First-principles data

compound & symmetry & functional & ε_1 at 633 nm & imaginary permittivity ε″ at 633 nm \\
\hline
SrNi12Si6 & R-3m, rhombohedral & DFT-r2SCAN & -2.4 & 17 \\
Y3PdZn3Ge2 & P-62m, hexagonal & DFT-r2SCAN & 8.0 & 19 \\
Ca2PtZn7 & P-4m2, tetragonal & DFT-r2SCAN & -18 & 9.4 \\
Y3Cu2Ga3 & Cmcm, orthorhombic & DFT-r2SCAN & -3.5 & 13 \\
Y2AgZn4Al3 & P-4m2, tetragonal & DFT-r2SCAN & -0.64 & 17 \\
Hf3Pt12Sn & P4/mmm, tetragonal & DFT-r2SCAN & 17 & 39 \\
Ta3SiC2 & P63/mmc & DFT-r2SCAN & -3.7 & 22 \\
MgCuIn4 & I4/mcm, tetragonal & DFT-r2SCAN & -34 & 30 \\
ScAl2Ge & I4/mmm, tetragonal & DFT-r2SCAN & 3.2 & 34 \\
Ac2PuN4 & I4/mmm & DFT-r2SCAN & 8.0 & 2.8 \\
SrAgZnSi2 & I-4m2, tetragonal & DFT-r2SCAN & 4.9 & 16 \\
W2Co3P & P6_3/mmc, hexagonal & DFT-r2SCAN & 2.9 & 24 \\
MgPd3B & Cc, monoclinic & DFT-r2SCAN & -2.7 & 15 \\
ZrTaNb & Imma & DFT-r2SCAN & 5.8 & 30 \\
BaCo2B2 & I4/mmm, tetragonal & DFT-r2SCAN & 3.4 & 11 \\
MgPd6In & I4mm, tetragonal & DFT-r2SCAN & -7.9 & 20 \\